Calculated properties

C2CuTi4Zn [P-6m2] by r2SCAN → 2p orbital population per C atom (occupied states) 3.4, carbon 2p band centre (filled states only, Fermi level at zero) -3.45 eV
PSe3Zr3 [P21/m] by r2SCAN → elastic stiffness constant C44 39.0 GPa, elastic stiffness constant C55 32.2 GPa, elastic stiffness constant C66 58.4 GPa, elastic stiffness constant C15 2.9 GPa, elastic stiffness constant C25 0.5 GPa, elastic stiffness constant C35 4.1 GPa